First-principles data

r²SCAN run on W7Sc8Gd8TeO48 (No. 1) finished: shear modulus = 82 GPa, Young's modulus = 211 GPa
r2SCAN+rVV10 run on Ga3Se2S (No. 12) finished: bulk modulus = 30 GPa
r²SCAN run on PbSr2 (No. 62) finished: bulk modulus = 25 GPa
r2SCAN+rVV10 run on chalcopyrite AgInS2 (I-42d) finished: density = 4.91 g/cm³, energy above competing phases = -10 meV/atom, cohesive energy = 3.55 eV/atom; vs experiment: density 5 g/cm³ (chalcopyrite, X-ray)
r²SCAN run on ordered Ga0.5Al0.5N (No. 156) finished: lattice thermal conductivity in its best direction at 300 K by the Boltzmann equation in r2SCAN = 213.18 W/(m K)
r²SCAN run on Ti3O3N2 (Cmcm) finished: lattice thermal conductivity along a at 300 K by the Boltzmann equation in r2SCAN = 10.54 W/(m K), lattice thermal conductivity along b at 300 K by the Boltzmann equation in r2SCAN = 8.84 W/(m K), lattice thermal conductivity along c at 300 K by the Boltzmann equation in r2SCAN = 10.78 W/(m K), free path beyond which half of the heat is carried at 300 K by the Boltzmann equation in r2SCAN = 55.7 nm, mean lattice thermal conductivity with one isotope of each element at 300 K by the Boltzmann equation in r2SCAN = 10.08 W/(m K), share of the heat-carrying phonons' scattering that is by four-phonon collisions at 300 K by the Boltzmann equation in r2SCAN = 7.0 %
r²SCAN run on InScO3 (No. 148) finished: bulk modulus = 183 GPa
r²SCAN run on L-SbOF (No. 62) finished: bulk modulus = 19 GPa
r²SCAN run on Co2O3 (No. 60) finished: volume = 8.2 Å³/atom
r2SCAN+rVV10 run on Cd2Hg2GeS6 (No. 9) finished: net magnetic moment = 0.00 μB/atom
r2SCAN+rVV10 run on Ag2SiS3 (Imm2) finished: net magnetic moment = 0.00 μB/atom
r²SCAN run on AlFeN2 (No. 33) finished: net magnetic moment = 0.00 μB/atom